| Formula | Space group | System | Method | Remark | Result |
|---|---|---|---|---|---|
| hexagonal La$_2$O$_3$ | - | Si–H complex ($\mathrm{Si_{La}}$–$\mathrm{H_{i}}$), charge -2, C1 symmetry, atom: the defect's Si, with 3 O and 1 La as neighbours | DFT (r2SCAN) | the structure may be metastable in r2SCAN | ω$_E$ (stiffest axis, all other atoms clamped) 494 cm-1; Einstein wavenumber along the intermediate principal axis (all other atoms fixed) 468 cm-1; lowest principal Einstein frequency of the atom with the rest of the lattice held fixed 359 cm-1 |
| otherwise clean Ge(001)-2×1 | - | reaction SnH3* → SnH2* + H* (decomposition of an adsorbed fragment; the group's H moves to a surface Ge atom that is bonded to its site, and its Sn atom bonds to a surface Ge atom that is bonded to its site) at neighbouring atoms of two dimers in one row (Ge-SnH3 and Ge-H), 2.56 nm² cell | r2SCAN+rVV10 | a state with two lone dangling bonds may have a lower, spin-polarized form | change in the calculated reaction energy on including ZPE 0.02 eV |
| tetragonal TiBaO$_3$ | P4mm | interstitial Au atom ($\mathrm{Au_{i}}$) | DFT (r2SCAN) | the perfect host is probably unstable at 0 K | gold Bader net charge at a total defect charge of +3 1.05 e; gold Bader net charge at a total defect charge of +1 0.39 e |
| amorphous In-Zn mixed oxide with a molar In-to-Zn ratio of 2:1 | - | O atom (bonded to 3 In at 2.07 to 2.20 Å), non-defective cell, melt-quench realization 5 | r2SCAN with semicore states | such values missed their lab check; a learned potential made the glass; the sign means little, as η is near 1 | C_Q(¹⁷O) -3.24 MHz |
| reaction Ru(acac)3(g) + 5 O3(g) → Ru(s) + 6 CO2(g) + 9 CO(g) + 21/2 H2(g) | - | acac: acetylacetonate | ωB97M(2) with measured sublimation enthalpies | the same calculation in ωB97M-V missed its lab check | ΔH(298 K) of reaction -32.14 eV |
| (111) face of bare iridium | - | ordered monolayer of the thiol C11H22S (R-SH → RS* + ½ H2, R = undec-10-enyl) | optB88-vdW on rev-vdW-DF2 geometries | not checked against measurements; a thicker slab probably binds a little more strongly; a small difference, which magnifies errors | differential reaction energy per molecule from 3.93 to 4.49 molecules/nm² (negative = favorable) -2.5 eV; differential reaction energy per molecule from 4.49 to 5.24 molecules/nm² (negative = favorable) -1.4 eV |
| ZrHfO$_4$ | Pc | S atom occupying an O lattice site ($\mathrm{S_{O}}$), orthorhombic (polar), (001) planes occupied alternately by Hf and Zr, defect charge 0, O site with CN = 3, C1 local symmetry | RPBE at r2SCAN's lattice | - | mean separation of the defect's sulfur atom from 2 neighbouring hafnium atoms 2.379 Å |
| hydroxylated α-Al$_2$O$_3$(1$\bar{1}$02) surface with 4.1 terminal and 4.1 bridging OH groups per nm² | - | C atom (in C2H5S; bonded to 3 H and C) of reacted EtSH (split into C2H5S (on Al) and H (on O)), coverage 0.82 × 10¹⁴ cm⁻² | r2SCAN ΔSCF on r2SCAN+rVV10 geometries | its lab check passed, but had no case like this; other products may be lower | C 1s core-level binding energy (CLBE, from the surface's pre-adsorption vacuum level, aligned to one measured peak) 289.80 eV |
| orthorhombic NiSi | Pnma | Br bound to the Si vacancy, Br coordinated by 6 Ni and 2 Si, vacancy formation energy included, Br referenced to Br$_2$ gas and removed Si to elemental Si | DFT (r2SCAN) | not checked against measurements | solution energy without ZPE correction 3.18 eV; zero-point-corrected energy of solution ΔE$_{sol}$ 3.20 eV |
| rutile SnO$_2$ | P4$_2$/mnm | Ga atom occupying a Sn lattice site ($\mathrm{Ga_{Sn}}$), q = +1, defect density 1×10²⁰ cm⁻³, without phonon-carrier scattering, orientational average | PBEsol (partly with r2SCAN force constants) + T-matrix and Boltzmann transport | the same calculation in r2SCAN missed its lab check on dopants that give free carriers; the defect's scattering is probably a little low | κ$_L$ (300 K, defect IFC perturbation only) 25.0 W/m-K |
| beta-Ga$_2$O$_3$ | C2/m | Zn–H complex ($\mathrm{Zn_{Ga}}$–$\mathrm{H_{i}}$), charge +1, spin 1/2, on the Ga site with 4 O at a mean 1.84 Å, about C1 symmetry, nucleus: Ga with 4 O at 1.82 to 1.87 Å, 3.25 Å from the atom with the most spin | PBEsol on HSE06 geometries | - | ⁶⁹Ga quadrupolar coupling constant C$_Q$ 19.4 MHz; net spin within the atom's Voronoi cell -0.001 electrons |
| a single Cu adatom on monolayer h-BN under 1.5% of biaxial tension | - | - | transition-state theory on r2SCAN+rVV10 | this method missed its lab check on barriers; only a scale, as the barrier is under 3 kT | rate constant k$_{hop}$(400 °C) per path, easiest direction 1.4e+11 s⁻¹ |